DFT results

1. tetragonal Fe4Co (No. 139), (118) surface plane: DFT-r2SCAN vacuum work function 4.0 eV
2. monoclinic CdAs2 (No. 14), (210) surface plane: r²SCAN+rVV10 surface energy γ 0.5 J/m2
3. orthorhombic YAlC (No. 63): r²SCAN+D4 theoretical density 3.99 g cm⁻³, ΔE vs. competing phases 195 meV atom⁻¹, DOS(EF) 0.19 per eV per atom
4. TlBa8Cr7F40 (P1): r²SCAN+U volume 14 Å³ per atom
5. monoclinic Ge(TeO3)2 (No. 14): DFT-r2SCAN compression modulus 39 GPa
6. trigonal Ho2Rh3Ga (No. 164): DFT-r2SCAN (remark: 4f moments left out) net magnetization 0.0 μ_B/atom
7. hexagonal Zn2TaN3 (No. 186): DFT-r2SCAN heat of formation -0.7 eV per atom
8. tetragonal Na12Ba (No. 139): DFT-r2SCAN heat of formation 0.0 eV per atom
9. monoclinic V3S4 (No. 12): DFT-r2SCAN net magnetization 0.0 μ_B/atom
10. Zr3Sn4Sb2 (C2): DFT-r2SCAN heat of formation -0.5 eV per atom
11. cubic ordered In1.5Ga0.5O3 (No. 206), silver interstitial: a hydrogen-like model (on r²SCAN's band mass) (remark: a hydrogen-like estimate) EC − ED 0.02 eV
12. Nb5Si2As (I4/mcm), (213) surface: DFT-r2SCAN surface energy γ 2.1 J/m2
13. Bi2InO4F (C2/m): DFT-r2SCAN volume 14 Å³ per atom
14. Ni2Te3O8 (C2/c), neutral Ni vacancy, Ni-rich: r²SCAN+U E_f 5.1 eV
15. Zn2V4O9 (P-1): r²SCAN+U+rVV10 theoretical density 5.30 g cm⁻³, ΔE vs. competing phases 51 meV atom⁻¹
16. Cu2MgIn2S5 (Cm): DFT-HSE06 calculated minimum direct energy gap 1.30 eV, theoretical density 4.12 g cm⁻³, ΔE vs. competing phases 19 meV atom⁻¹
17. tetragonal DyAgSb2 (No. 129): r²SCAN+rVV10 shear elastic modulus 35 GPa, Young's modulus of elasticity 91 GPa
18. monoclinic ZnIn2SeS3 (No. 10): an optimally tuned hybrid (PBE-based) tuned short-range Hartree–Fock exchange fraction 35.0 %, spread Ω of the Wannier function used in the optimal tuning 2.39 Å²
19. triclinic LaBi3Ni4O12 (No. 1): r²SCAN+U net magnetization 0.0 μ_B/atom
20. monoclinic Ni(C2H3N)2Br2·4H2O (No. 14): r²SCAN+rVV10 shear elastic modulus 6 GPa, Young's modulus of elasticity 17 GPa
21. monoclinic Na7Al2Sb5 (No. 11), (001) surface plane: r²SCAN+rVV10 surface energy γ 0.5 J/m2
22. orthorhombic La3GaO6 (No. 36), magnesium interstitial: the study of a defect (r²SCAN, against HSE06's band edges) energy of formation of the defect with the Fermi energy at the gap centre, in the growth limit that favours it 1.61 eV, interstitial formation energy at mid-gap (elemental reference) -0.47 eV
23. orthorhombic Zn2SiO4 (No. 61), copper interstitial: DFT-r2SCAN relaxation volume of one Cu interstitial 16.4 Å3, change in total magnetization of the cell upon insertion of one Cu atom 0.00 μB
24. monoclinic Ba(SCN)Cl (No. 11): DFT-HSE06 calculated minimum direct energy gap 5.40 eV, calculated band gap including spin-orbit coupling 5.34 eV, theoretical density 3.20 g cm⁻³, ΔE vs. competing phases 124 meV atom⁻¹